Crystal; Space group; Case; Method; Remark; Surface formation energy [J/m^2]
(211)-oriented Li6BeI8 surface; Fm-3m, no. 225; -; DFT (r2SCAN); perhaps lowered by a distortion; 0.07
(01-11)-oriented Mn3ReO8 surface; P-3m1, no. 164; -; DFT (r2SCAN); -; 0.76
(01-12)-oriented hexagonal La2O3 surface; -; -; DFT (r2SCAN); -; 0.87
(010)-oriented BiInO3 surface; Pbam, no. 55; -; DFT (r2SCAN); -; 0.95
(0001)-oriented Mn3SbAs surface; P3m1, no. 156; -; r2SCAN+rVV10; -; 0.89
(130)-oriented LaCoNi4 surface; Cmmm, no. 65; -; DFT (r2SCAN); -; 1.82
(201)-oriented BeB9O13(OH)3 surface; P1, no. 1; -; DFT (r2SCAN); -; 0.70
(103)-oriented NdMn2SnSi surface; I4mm, no. 107; -; DFT (r2SCAN); -; 0.97
(310)-oriented Pb4OSe3 surface; Pm-3m, no. 221; -; r2SCAN+rVV10; perhaps lowered by a distortion; 0.34
(001)-oriented Re2TcO7 surface; I-4m2, no. 119; -; DFT (r2SCAN); -; 0.95
(211)-oriented KCu2F6 surface; Ima2, no. 46; -; r2SCAN+rVV10; perhaps lowered by a distortion; 0.56
GeNbO3F; P21/c; (100) surface; DFT (r2SCAN); -; 0.06
(111)-oriented CeCoB4 surface; Cmmm, no. 65; -; DFT (r2SCAN); -; 1.97
(101)-oriented Fe2Pd3CuAl6 surface; Immm, no. 71; -; DFT (r2SCAN); -; 1.80
(111)-oriented TiCrGe surface; Pnma, no. 62; -; DFT (r2SCAN); -; 1.91
(001)-oriented Fe3Co3Ga2 surface; Pmmm, no. 47; -; DFT (r2SCAN); -; 2.24
(103)-oriented Nb2V5BeSiB4 surface; P4/mcc, no. 124; -; DFT (r2SCAN); -; 3.05
(10-14)-oriented Nb2VMn3 surface; R-3m, no. 166; -; DFT (r2SCAN); -; 2.52
MnCo3Ga4; P4/mmm; (103) surface; DFT (r2SCAN); -; 1.58
Nb3W3Mn7; R3m; (10-11) surface; DFT (r2SCAN); -; 2.62
(111)-oriented Ba(BF4)F surface; P21, no. 4; -; DFT (r2SCAN); -; 0.32
La3Ru2In3; C2/m; (20-1) surface; DFT (r2SCAN); perhaps lowered by a distortion; 0.91
BaLa3Y2ScHfO12; P1; (11-1) surface; DFT (r2SCAN); -; 1.28
(001)-oriented MoFe3Al6Si2 surface; C222, no. 21; -; DFT (r2SCAN); -; 1.98
MgTi4Mn2; R-3m; (02-27) surface; DFT (r2SCAN); -; 1.71
WIr; Pnma; (100) surface; DFT (r2SCAN); -; 3.11
AgAlO2; Pna21; (210) surface; DFT (r2SCAN); may be polar; 1.32
(110)-oriented Co2Rh surface; Fd-3m, no. 227; -; DFT (r2SCAN); -; 2.38
(21-31)-oriented LiBePO4 surface; R3, no. 146; -; DFT (r2SCAN); -; 1.06
(20-23)-oriented ZrTiCrMn3 surface; P63mc, no. 186; -; DFT (r2SCAN); -; 2.13
(01-11)-oriented CsBa2Au2Bi surface; P-3m1, no. 164; -; r2SCAN+rVV10; perhaps lowered by a distortion; 0.46
(031)-oriented CoNi4Cu surface; Pmmm, no. 47; -; DFT (r2SCAN); -; 2.04